Formula & Space group & Method & Remark & Result \\
\hline
Cu$_2$SnTeSe$_2$(1 0 1) surface & Imm2 & r²SCAN & on the Cu2Sn side of (101), C next to Cu, O to Sn & r2SCAN E$_{act}$ for surface dissociation of CO$_2$ (gas-phase initial state) 2.234 eV; r²SCAN co-adsorption energy of adjacent CO$_2$ fragments 2.11 eV; r²SCAN transition state energy for dissociative chemisorption of CO$_2$ 2.23 eV \\
LaAsO3 & P21/m & r2SCAN+rVV10 & - & bulk modulus 113 GPa \\